First-principles data

r²SCAN gives Fe9Mo3Co2 in Amm2 (at 10 GPa) (remark: doubtful) a lattice constant a of 4.079 Å, a lattice constant b of 4.077 Å, a lattice constant c of 20.02 Å, a density of 9.062 g/cm³, a mean distance to the nearest neighbour of 2.474 Å and a shortest distance from Mo to its first shell of neighbours of 2.482 Å.
PET-OMat-S (machine-learned potential) gives CaTiCl₆ in R3̄ a shear modulus (Hill average) of 10.55 GPa, a Young's modulus (Hill average) of 25.08 GPa, an elastic constant C11 of 24.65 GPa, an elastic constant C12 of 1.26 GPa, an elastic constant C13 of 10.48 GPa and an elastic constant C33 of 33.15 GPa.
r²SCAN gives Hf4Mn in Ibam (-0.5% biaxial strain in the (001) plane) a net moment of 0.22 μB/atom.
GGA-PBEsol gives Ga2AlN2P in Imm2 a volume of 13.7 Å³/atom.
GGA-PBEsol predicts that K₂LiMnH₆ in P3̄m1 (remark: doubtful: the smearing may have much effect on the result) has an orbital moment of the most magnetic element of 0.010 μB.
HSE predicts that Sr₂PtHg in R3m has a density of states within about 0.2 eV of the Fermi level of 0.508 states/eV per atom.
r2SCAN+SOC predicts that Ti2Co3Cu in R-3m (remark: doubtful) has a net moment of 0.38 μB/atom.
mBEEF predicts that C₁₈H₁₂N₂S₂ in C2 has a theoretical smallest direct gap of 3.185 eV.
r²SCAN gives VNiGe in P6̄m2 (+3% shear strain between [0001] and [1-100]) a mean distance to the nearest neighbour of 2.426 Å, a shortest distance from V to its first shell of neighbours of 2.651 Å and a longest distance from V to its first shell of neighbours of 2.728 Å.
PET-OMat-S (machine-learned potential) predicts that VRu₃ in Pm3̄m has a volume of 13.7 Å³/atom.
PBEsol+SOC predicts that FeNi7B4 in Cmm2 has a density of states within about 0.4 eV of the Fermi level of 0.712 states/eV per atom, a largest spin moment on one atom of 1.787 μB and a largest orbital moment on one atom, in size of 0.027 μB.
N12 predicts that HfZrAg in I4mm has a density of states within about 0.2 eV of the Fermi level of 0.519 states/eV per atom, a mean Fermi velocity of 4.295 10⁵ m/s, a shear modulus (Hill average) of 47.69 GPa, a Young's modulus (Hill average) of 125.3 GPa, an energy relative to the P4/nmm structure of -1.88 meV/atom and a Poisson's ratio (Hill average) of 0.314.
r2SCAN+D3(BJ) gives HfZrVS₆ in R3 a net moment of 0.11 μB/atom.
SevenNet-l3i5 (machine-learned potential) gives Pb5CdS3Te3 in P3m1 a lowest optical phonon at the zone centre (negative if imaginary) of -40.40 cm⁻¹.
Stillinger-Weber (force field) gives ordered Zn₀.₅Hg₀.₅Se in P4̄m2 a volume of 25.3 Å³/atom.
BEEF-vdW predicts that MgHg₆Te₇ in R3m (remark: doubtful: it includes the strain energy of another functional's geometry) has an energy of formation of -0.14 eV/atom.
PET-OMat-S+D3(BJ) (machine-learned potential) predicts that LiNbRhTl in F4̄3m has an energy of formation of -0.20 eV/atom.
MACE-MPA-0 (machine-learned potential) gives Cu3Ni3Cd2 in Pmmm a volume of 13.5 Å³/atom.
MACE-MPA-0 (machine-learned potential) predicts that FeCo₃Ni₃ in P6₃/m has a bulk modulus of 198 GPa.
r²SCAN gives TiMo2Al2 in P4/mbm (-3.6% biaxial strain in the (110) plane) a density of states within about 0.2 eV of the Fermi level of 0.331 states/eV per atom, an energy relative to the unstrained cell of 50.77 meV/atom and a mean in-plane stress, positive in tension of -15.42 GPa.
BEEF-vdW predicts that AgCu in P4/mmm (remark: without LO-TO splitting) has a top optical phonon of 184 cm-1.
MACE-MPA-0 (machine-learned potential) gives Ir₄Rh₅Ni in P4/mmm (-1.5% uniaxial strain along [001]) a volume of 13.9 Å³/atom.
GGA-PBEsol predicts that Y₂CoPt in P4/mmm has a lowest optical phonon at the zone centre (negative if imaginary) of 93.01 cm⁻¹.
CAM-B3LYP gives CdSnZn₂Te₄ in I4̄ a theoretical smallest direct gap of 4.150 eV.